Computed values

manganese tetraboride (MnB$_4$) (Immm) (+2.4% biaxial strain in the (100) plane) was studied in DFT (PBEsol), where its longest B bond length in the first coordination shell equals 2.196 Å and its strain along the (100) plane normal equals -1.004 %.
Within vdW-DF, Ru$_2$S$_7$Sr$_3$ (I4/mmm) is found to have a calculated bandgap of 0.00 eV.
Au$_2$S$_4$SiZn (Pc) was studied in HSE06 hybrid DFT, where its calculated bandgap equals 2.79 eV.
Pt$_5$Si$_2$Y$_2$ (P4/mmm) was studied in vdW-DF3-opt2, where its V/N equals 17.1 A^3/atom.